SnGe3Si4C8 (R3m) | PBEsol | effective mass of electrons: 0.33 m0
ordered Si<sub>0.5</sub>Ge<sub>0.5</sub> (#187), (11-20)-oriented surface, slab thickness 11.7 Å, H-passivated | r²SCAN | E<sub>vac</sub> − E<sub>VBM</sub>: 4.6 eV
ordered Zr<sub>0.5</sub>Ti<sub>0.5</sub>Si (#31), (100)-oriented surface, 7.4 Å thick film | PBEsol | γ<sub>surf</sub>: 2.1 J m-2
ramsdellite MnO2 (Pnma), (001) surface, 4.6 Å film | PW91 (remark: not the ground state) | E<sub>vac</sub> − E<sub>VBM</sub>: 6.4 eV
ordered Sn<sub>1.5</sub>Ge<sub>0.5</sub>C (#156), N<sub>C</sub> (site 2 of 2), N doping level: 25% | r²SCAN | density of states N(E) averaged over approximately E<sub>F</sub> ± 0.4 eV: 0.202 states/eV per atom
NiCuAl<sub>2</sub> (#123), Cu<sub>Ni</sub>[0], 32-atom cell, μ<sub>i</sub> = μ<sub>i</sub>(pure element) | AM05 (remark: doubtful: it includes the strain energy of another functional's geometry) | formation energy E<sub>f</sub>: 1.0 eV
HfPt<sub>2</sub>Se<sub>6</sub> (#12), isolated sheet, 1L | PBE | calculated smallest valence-to-conduction band gap at the same k-point: 1.044 eV
AgSO<sub>3</sub>F (#12), isolated sheet, 1L | PBE+D3(BJ) | cleavage energy E<sub>cl</sub>: 0.3 J m-2
Ta12GaGe3 (Fm-3) | LDA (remark: doubtful) | density of states N(E) averaged over approximately E<sub>F</sub> ± 0.4 eV: 1.006 states/eV per atom
AuAgSn<sub>2</sub> (#164), (10-10)-oriented surface, 7.4 Å thick film | LDA | calculated band gap E<sub>g</sub>: 0.0 eV
B2 MgAu, (110)-oriented surface, 11.5 Å thick film | PBE | density of states N(E) averaged over approximately E<sub>F</sub> ± 0.2 eV: 0.333 states/eV per atom
Al2TaNbO8 (Pnc2), neutral Al-on-Nb antisite, 48-atom cell, from the pure elements | r²SCAN | formation energy E<sub>f</sub>: 4.8 eV
GeCrTe<sub>3</sub>, isolated sheet | PBEsol | highest spin moment of any atom: 2.799 μ_B
CdHgSeTe (#156), (11-20)-oriented surface, 4.5 Å thick film | PBEsol | E<sub>vac</sub> − E<sub>VBM</sub>: 5.5 eV
Co<sub>2</sub>CSe (#31), (100)-oriented surface, 8.3 Å thick film | AM05 | workfunction: 5.1 eV
Mg4CdCuO6 (P2/m), N substituting for O (site 1 of 4), 16.7% N | PBE (remark: doubtful: the moment doesn't fit the electron count, so bands are partly filled on this k-mesh) | calculated largest gap near E<sub>F</sub>: 1.489 eV | calculated energy gap between occupied and unoccupied states: 0.000 eV